Compound; Space group; System; Theory; Result
tetragonal AgCu3Cl4; I-42m; -0.8% biaxial strain in the (001) plane; LDA; "elastic strain energy 0.188 meV per atom; mean biaxial stress (tension positive) -0.191 GPa"
monoclinic Sn2CdPbSe4; P2/m; +1.6% biaxial strain in the (001) plane, other dimensions held; r2SCAN; "elastic strain energy 5.080 meV per atom; mean biaxial stress (tension positive) 1.837 GPa"
monoclinic In2RbKAs2O; Cm; +2.25% shear strain between [010] and [100]; SOGGA; "elastic strain energy 0.797 meV per atom; tangential stress 0.436 GPa"
tetragonal ZnBeS2; P-4m2; +3% uniaxial strain along [001]; LAK; "elastic strain energy 4.279 meV per atom; applied uniaxial stress (σ > 0 for tension) 2.959 GPa"